When a (100)-oriented Ge$_2$Ni$_7$Si surface (I4/mmm) (film 3.6 angstroms in thickness) is calculated with r2SCAN+rVV10 (remark: doubtful: it includes the strain energy of another functional's geometry), the surface energy is 2.1 J/m2.
When the (001) surface of TiNiAs (Pnma) (10.6 Å film) is calculated with SevenNet-l3i5 (machine-learned potential), the surface energy is 1.6 J/m2.
When N substituting for S (site 2 of 3) in Zr2TiS6 (P-3m1) (1 in 24) is calculated with LDA (remark: doubtful), the net spin moment of the cell is 0.000 μB and the largest spin moment on one atom is 0.000 μB.
We ran HSE12s on a (001)-oriented Ca$_2$F$_8$Rh surface (C2/m) (film 8.5 angstroms in thickness) and found that its largest spin moment on one atom is 0.707 μB.